{"compound": "thorium scandium arsenide (ThSc₃As₄)", "space_group": "Pm3̄m", "method": "DFT-PBEsol", "longitudinal speed of sound in a polycrystal [km/s]": 5.159, "transverse speed of sound in a polycrystal [km/s]": 2.947, "elastic Debye temperature [K]": 347.0}
{"compound": "WMoS₃Te", "system": "two-dimensional crystal", "method": "DFT (r2SCAN)", "remark": "doubtful", "electron affinity [eV]": 4.38}
{"compound": "SiGe2N4", "space_group": "P21/m", "system": "(010) surface, 6.0 Å film", "method": "DFT (r2SCAN)", "ionization energy [eV]": 6.40}
{"compound": "calcium beryllium arsenide (CaBe₂As₂)", "space_group": "P3̄m1", "system": "(112̄0)-oriented surface, 9.5 Å slab", "method": "optB86b-vdW", "electron affinity [eV]": 3.15}
{"compound": "intermetallic VAg₃", "space_group": "Pm3̄m", "system": "(111)-oriented surface, 7.2 Å slab", "method": "DFT (LDA)", "remark": "doubtful: it includes the strain energy of another functional's geometry", "surface energy [J/m2]": 1.47}
{"compound": "Cd₃ZnTe₂Se₂", "space_group": "Cmm2", "method": "Stillinger-Weber (force field)", "volume [Å³/atom]": 29.3}
{"compound": "intermetallic Ni₂Al₅", "space_group": "C2/m", "system": "(100)-oriented surface, 4.4 Å slab", "method": "DFT (LDA)", "remark": "doubtful: it includes the strain energy of another functional's geometry", "surface energy [J/m2]": 1.47}
{"compound": "CsBi2", "space_group": "Fd-3m", "method": "r²SCAN+D3(BJ)", "remark": "doubtful", "density of states within about 0.4 eV of the Fermi level [states/eV per atom]": 0.583}